Simulation summary

SevenNet-l3i5 (machine-learned potential) predicts that FePtNi2 (Pmm2, #25) (+1.5% uniaxial strain along [100]) has a cell volume per atom of 13 Å³/atom.